The (100) surface plane of WPtNi2 (space group I-4m2, no. 119) (7.3 Å film) was studied in HSE, where its computed E_g equals 0.00 eV. Within r²SCAN, the (001) surface of Au6Ag5Cu (space group Immm) (6.1 Å film) (remark: doubtful) is found to have a density of states N(E) averaged over approximately E_F ± 0.2 eV of 0.339 states/eV per atom. Within r²SCAN, a (110) film of BaVS3 (about 11 Å thick) is found to have a net spin moment of 0.14 μB/atom. Within r2SCAN+rVV10, the (001) surface of NiSiO3 (space group C2/c) (4.9 Å film) (remark: doubtful: the cells may differ in a second way, such as a distortion that only some of them made, so their differences needn't come from the stated change) is found to have an electron affinity χ of 5.17 eV. Within GW (G₀W₀@r2SCAN), a B substitutional on Ga in hexagonal InGaO3 (1 in 6) (remark: doubtful) is found to have a computed maximum gap around the Fermi energy of 2.680 eV. In the lab, undoped InGaO3 (β-Ga2O3 type, C2/m) shows a band gap of 3.3 eV (approximate). Within PET-MAD-S 1.6 (machine-learned potential), BaPdP (space group I41md, no. 109) is found to have a ΔH_f of -1.07 eV per atom. The (100) surface plane of WMo2O6 (space group P42/mnm, no. 136) (7.4 Å film) was studied in HSE03 (remark: doubtful: it includes the strain energy of another functional's geometry), where its specific surface energy equals 1.39 J/m^2. A neutral vacant Pt site in BaPtN (space group P42/mmc, no. 131) (24-atom cell, from the pure elements) was studied in AM05 (remark: doubtful: it includes the strain energy of another functional's geometry), where its formation energy equals 2.55 eV.